Computed values

1. ordered In₀.₅Ga₀.₅S₀.₅Te₀.₅ (P-6m2, #187), Sb incorporated on the Te sublattice, 1 of 8 replaced: rVV10 (remark: doubtful: the moment doesn't fit the electron count, so bands are partly filled on this k-mesh) net spin moment of the cell 0.740 μB, largest spin moment on one atom 0.184 μB
2. Mg₂Si (P-62m, #189), As incorporated on the Si sublattice (site 2 of 2), 1 of 18 replaced: DFT-PBEsol (remark: doubtful) substitution energy -1.3 eV
3. SrCu3Ge2 (C2/m), (110) surface, 11.6 Å film: DFT (r2SCAN) work function 3.4 eV
4. Y₃ScIn₄, (110) slab, ca. 10 Å thick, outermost indium exchanged for aluminum: hybrid DFT (HSE06) work function 3.5 eV
5. Fe₃Ni₂Cu (C2, #5): rVV10 (remark: doubtful: it includes the strain energy of another functional's geometry) energy of formation 0.1 eV/atom
6. IrCuZnGa (I-4m2), (100) surface, 9.5 Å film: MACE-MPA-0 (machine-learned potential) surface energy 1.3 J/m2
7. YCuBC (P4/nmm, #129), (100) slab, film thickness 8.9 Å: hybrid DFT (HSE06) work function 3.6 eV
8. Sr₂CaMoN₄ (Pmn2₁, #31), neutral Ca-on-Sr antisite defect, 32 atoms per supercell: hybrid DFT (HSE06) mean outward shift of the defect site's first shell of neighbours -0.102 Å, largest shift of a host atom 0.163 Å
9. ordered Hf₀.₅Zr₀.₅S₁.₇₅Se₀.₂₅ (P3m1, #156), Br incorporated on the S sublattice (site 1 of 7), 1 of 28 replaced: r²SCAN+D3(BJ) (remark: doubtful) calculated widest gap near the Fermi level 0.507 eV
10. TiSiO4 (P-421m), (100) surface, 10.9 Å film: DFT-PBEsol electron affinity 5.8 eV
11. antifluorite Mg₂Ge (Fm-3m, #225), (111) slab, film thickness 7.4 Å: DFT (r2SCAN) electron affinity 2.4 eV
12. BN (F-43m), Cu substituting for B, 1 in 27: r²SCAN+rVV10 net spin moment of the cell 2 μB, largest spin moment on one atom 0.631 μB